First-principles data

Within r²SCAN+rVV10, Fd-3m C(111) on P42/mnm GeO2(101), fit 2 is found to have a shortest interfacial contact distance of 1.41 Å.